Computed values

crystal; case; functional; result
the first transition state in the aqueous cleavage of the Ga-O bond of Ga(OH)2(H2O)-OSn(OH)3 (a cluster model of an oxide of In, Ga, Zn or Sn, such as IGZO or ITO) by HCl; "3 further explicit waters, etchant at 1 mol/L, its parts already together, a path on which the metal first binds the new group; at this point: Ga-Cl forms and H transfer"; ωB97M-V/SMD//B3LYP-D4; "Wiberg index of the scissile Ga–O bond to the leaving group 0.47; intrinsic atomic orbital (IAO) charge on the Ga center 1.37 e; intrinsic atomic orbital (IAO) charge of the departing oxygen -0.84 e; Wiberg bond index of the forming Ga–Cl bond 0.10"
intermediate in the aqueous cleavage of the Ga-O bond of Ga(OH)F(H2O)-OGa(OH)2(H2O) (a cluster model of Ga2O3) by HF with H3O⁺; "3 further explicit waters, etchant at 1 mol/L, its parts already together, a path on which the metal first binds the new group; at this point: with the bond whole and a new group other than water on the metal"; ωB97M-V/SMD//B3LYP-D4; "Wiberg index of the scissile Ga–O bond to the leaving group 0.42; intrinsic atomic orbital (IAO) charge on the Ga center 1.38 e; intrinsic atomic orbital (IAO) charge of the departing oxygen -0.82 e"
second transition state in the aqueous cleavage of the Ga-O bond of Ga(OH)2(H2O)-OGa(OH)2(H2O) (a cluster model of Ga2O3) by H2O2 (keeping its O-O bond); "3 further explicit waters, etchant at 1 mol/L, a path on which the metal first binds the new group; at this point: 2 H transfers"; ωB97M-V/SMD//B3LYP-D4; "Wiberg index of the scissile Ga–O bond to the leaving group 0.52; intrinsic atomic orbital (IAO) charge on the Ga center 1.39 e; intrinsic atomic orbital (IAO) charge of the departing oxygen -0.83 e"
the first transition state in the aqueous cleavage of the Ga-O bond of Ga(OH)2(H2O)-OSn(OH)3 (a cluster model of an oxide of In, Ga, Zn or Sn, such as IGZO or ITO) by HF; "3 further explicit waters, etchant at 1 mol/L, a path on which the metal first binds the new group; at this point: Ga-F forms and H transfer"; ωB97M-V/SMD//B3LYP-D4; "Wiberg index of the scissile Ga–O bond to the leaving group 0.52; intrinsic atomic orbital (IAO) charge on the Ga center 1.38 e; intrinsic atomic orbital (IAO) charge of the departing oxygen -0.83 e; Wiberg bond index of the forming Ga–F bond 0.15"
TS1 structure for attack of H3PO4 on GaF2(H2O)-OGa(OH)2(H2O) (a molecular model of Ga2O3) leading to Ga–O cleavage in water; "3 further explicit waters, etchant at 1 mol/L, a path on which the metal first binds the new group; at this point: Ga-O forms"; ωB97M-V/SMD//B3LYP-D4; "Wiberg index of the scissile Ga–O bond to the leaving group 0.45; intrinsic atomic orbital (IAO) charge on the Ga center 1.41 e; intrinsic atomic orbital (IAO) charge of the departing oxygen -0.81 e; Wiberg bond index of the forming Ga–O bond 0.10"
second transition state in the aqueous cleavage of the Ga-O bond of Ga(OH)2(H2O)-OGa(OH)2(H2O) (a cluster model of Ga2O3) by acetic acid; "3 further explicit waters, etchant at 1 mol/L, a path on which the metal first binds the new group; at this point: Ga-O breaks"; ωB97M-V/SMD//B3LYP-D4; "Wiberg index of the scissile Ga–O bond to the leaving group 0.09; intrinsic atomic orbital (IAO) charge on the Ga center 1.38 e; intrinsic atomic orbital (IAO) charge of the departing oxygen -0.85 e"
first transition state in the aqueous cleavage of the Ga-O bond of Ga(OH)2(H2O)-OZn(OH)(H2O)2 (a cluster model of an oxide of In, Ga, Zn or Sn, such as IGZO or ITO) by HCl; "3 further explicit waters, etchant at 1 mol/L, its parts already together, a path on which the metal first binds the new group; at this point: Ga-Cl forms"; ωB97M-V/SMD//B3LYP-D4; "Wiberg index of the scissile Ga–O bond to the leaving group 0.55; intrinsic atomic orbital (IAO) charge on the Ga center 1.29 e; intrinsic atomic orbital (IAO) charge of the departing oxygen -0.96 e; Wiberg bond index of the forming Ga–Cl bond 0.13"
the second transition state in the aqueous cleavage of the Ga-O bond of [Ga(OH)3-OSi(OH)3]⁻ (a cluster model of a silicate of Ga) by HCl; "3 further explicit waters, etchant at 1 mol/L, its parts already together, a path on which the metal first binds the new group; at this point: Ga-O breaks and H transfer"; ωB97M-V/SMD//B3LYP-D4; "Wiberg index of the scissile Ga–O bond to the leaving group 0.38; intrinsic atomic orbital (IAO) charge on the Ga center 1.20 e; intrinsic atomic orbital (IAO) charge of the departing oxygen -0.95 e"